Calculated properties

crystal & space group & case & method & remark & result \\
\hline
infinite-layer CaCuO₂ & - & substitutional Si on the Cu site (Si_Cu), 1 out of 8 & r2SCAN meta-GGA & - & near-Fermi-level density of states (DOS, window half-width ≈ 0.4 eV) 0.203 states/eV per atom \\
gamma′-TaCo₃ & - & substitutional Cr on the Ta site (Cr_Ta), 1 out of 8 & GGA-PBEsol & - & near-Fermi-level density of states (DOS, window half-width ≈ 0.4 eV) 1.048 states/eV per atom \\
Ti₃Ta₂NbRu₆ & P4mm & - & GGA-PBEsol & - & near-Fermi-level density of states (DOS, window half-width ≈ 0.4 eV) 1.010 states/eV per atom \\
Ba3Au4 & R-3 & Cu substituting for Au (site 1 of 3), 1 in 16 & GGA-PBEsol & - & near-Fermi-level density of states (DOS, window half-width ≈ 0.4 eV) 0.545 states/eV per atom \\
In₃S₄ & I4₁/amd & substitutional Ru on the In site (Ru_In) (6-fold site), 1 out of 12 & r2SCAN meta-GGA & - & near-Fermi-level density of states (DOS, window half-width ≈ 0.4 eV) 0.151 states/eV per atom \\
Mo₂CrMn₃ & R3̄m & substitutional vanadium on the Mo site, 1 out of 8 & r2SCAN+rVV10 & doubtful & near-Fermi-level density of states (DOS, window half-width ≈ 0.4 eV) 0.900 states/eV per atom; spin polarisation of the electronic states near the Fermi level -2.09 %; total spin magnetic moment of the cell 20.7 μ_B; highest spin magnetic moment among all atomic sites 2.371 μ_B \\
Ti₂IrGe₂ & P4/mnc & - & r2SCAN meta-GGA & - & near-Fermi-level density of states (DOS, window half-width ≈ 0.4 eV) 0.639 states/eV per atom \\
HfVMn₄ & F4̄3m & neutral Hf antisite on the vanadium site (Hf_V), 24-atom supercell & GGA-PBEsol & - & near-Fermi-level density of states (DOS, window half-width ≈ 0.4 eV) 1.387 states/eV per atom; spin polarisation of the electronic states near the Fermi level 8.77 %; total spin magnetic moment of the cell 7.968 μ_B; highest spin magnetic moment among all atomic sites 0.586 μ_B \\
MnN & Fm3̄m & substitutional Cl on the N site (Cl_N), 1 out of 16 & HSE06 hybrid DFT & not the ground state & near-Fermi-level density of states (DOS, window half-width ≈ 0.4 eV) 0.249 states/eV per atom; spin polarisation of the electronic states near the Fermi level 45.23 %; total spin magnetic moment of the cell 60.71 μ_B; highest spin magnetic moment among all atomic sites 3.597 μ_B \\
Cu₂SnTe₃ & Cm & substitutional Si on the Sn site (Si_Sn), 1 out of 5 & GGA-PBEsol & - & near-Fermi-level density of states (DOS, window half-width ≈ 0.4 eV) 0.212 states/eV per atom \\
LaPd7 & Fm-3m & Zr substituting for La, 1 in 4 & HSE06 hybrid DFT & - & near-Fermi-level density of states (DOS, window half-width ≈ 0.4 eV) 0.679 states/eV per atom \\
Mg₂Cu₃P & P6₃/mmc & substitutional Cd on the Mg site (Cd_Mg), 1 out of 12 & r2SCAN+D3(BJ) & - & near-Fermi-level density of states (DOS, window half-width ≈ 0.4 eV) 0.200 states/eV per atom \\
Fe₁₅Co & Pm3̄m & - & r2SCAN meta-GGA & - & near-Fermi-level density of states (DOS, window half-width ≈ 0.4 eV) 0.715 states/eV per atom; spin polarisation of the electronic states near the Fermi level -38.26 %; highest spin magnetic moment among all atomic sites 2.614 μ_B \\
Ta₄C₅ & I4/m & - & LAK & - & near-Fermi-level density of states (DOS, window half-width ≈ 0.4 eV) 0.303 states/eV per atom \\
YMn2Al2C & P4/mmm & neutral Mn-on-Al antisite, 24-atom cell & AM05 & - & near-Fermi-level density of states (DOS, window half-width ≈ 0.4 eV) 0.622 states/eV per atom; spin polarisation of the electronic states near the Fermi level -15.07 %; total spin magnetic moment of the cell 11.28 μ_B; highest spin magnetic moment among all atomic sites 3.107 μ_B \\
Ba₅La₃S₈ & R3̄m & - & r2SCAN+D3(BJ)-ATM & - & near-Fermi-level density of states (DOS, window half-width ≈ 0.4 eV) 0.339 states/eV per atom \\
Y₅SnTe₄ & I4/m & neutral Sn self-interstitial (Snᵢ), 30-atom supercell & vdW-DF3-opt2 & - & near-Fermi-level density of states (DOS, window half-width ≈ 0.4 eV) 0.418 states/eV per atom \\
W₂C & P3̄1m & substitutional Sb on the W site (Sb_W), 1 out of 18 & MS0 & - & near-Fermi-level density of states (DOS, window half-width ≈ 0.4 eV) 0.501 states/eV per atom \\
Pd₈Ga₂Ge & Immm & neutral O at an interstitial site (Oᵢ), 33-atom supercell & HSE06 hybrid DFT & - & near-Fermi-level density of states (DOS, window half-width ≈ 0.4 eV) 0.269 states/eV per atom \\
VFeRh₁₄ & P4/mmm & - & r2SCAN meta-GGA & - & near-Fermi-level density of states (DOS, window half-width ≈ 0.4 eV) 1.079 states/eV per atom; spin polarisation of the electronic states near the Fermi level 1.93 %; highest spin magnetic moment among all atomic sites 3.307 μ_B \\
SrMg₂Rh₂ & P4/mbm & - & LAK & - & near-Fermi-level density of states (DOS, window half-width ≈ 0.4 eV) 0.472 states/eV per atom \\
ScPt₂Si₂ & P4/nmm & - & HISS & - & near-Fermi-level density of states (DOS, window half-width ≈ 0.4 eV) 0.311 states/eV per atom \\
CaIn₆Ga & P4/mmm & neutral B at an interstitial site (Bᵢ), 32-atom supercell & r2SCAN meta-GGA & - & near-Fermi-level density of states (DOS, window half-width ≈ 0.4 eV) 0.419 states/eV per atom \\
Ti5Nb3C4 & Cm & - & HSEsol & - & near-Fermi-level density of states (DOS, window half-width ≈ 0.4 eV) 0.434 states/eV per atom \\
ε-TaN & P6̄2m & substitutional Ga on the Ta site (Ga_Ta) (6-fold site), 1 out of 18 & HSE06 hybrid DFT & - & near-Fermi-level density of states (DOS, window half-width ≈ 0.4 eV) 0.112 states/eV per atom \\
TiW₂NbSe₈ & P6̄m2 & - & DFT-LDA & - & near-Fermi-level density of states (DOS, window half-width ≈ 0.4 eV) 0.372 states/eV per atom \\
Ti2Rh9Zn & P4/mmm & neutral Zn vacancy, 48-atom cell & r2SCAN meta-GGA & - & near-Fermi-level density of states (DOS, window half-width ≈ 0.4 eV) 0.874 states/eV per atom \\
Pt₇Ag & Fm3̄m & - & revTPSS & - & near-Fermi-level density of states (DOS, window half-width ≈ 0.4 eV) 1.180 states/eV per atom \\
corundum-type Ti₂O₃ & - & substitutional Sn on the Ti site (Sn_Ti), 1 out of 16 & r2SCAN+SOC & doubtful: the average over energy may be far from the value at the Fermi level itself, and can even change the other way & near-Fermi-level density of states (DOS, window half-width ≈ 0.4 eV) 0.450 states/eV per atom \\
Ti4CuAl5 & P3m1 & - & HSE06 hybrid DFT & - & near-Fermi-level density of states (DOS, window half-width ≈ 0.4 eV) 0.478 states/eV per atom \\
TaSi₂ & P3₂12 & substitutional Li on the Si site (Li_Si), 1 out of 18 & DFT-LDA & - & near-Fermi-level density of states (DOS, window half-width ≈ 0.4 eV) 0.277 states/eV per atom \\
MgTiZn & P4/nmm & substitutional In on the Mg site (In_Mg), 1 out of 8 & HSE12s & - & near-Fermi-level density of states (DOS, window half-width ≈ 0.4 eV) 0.538 states/eV per atom \\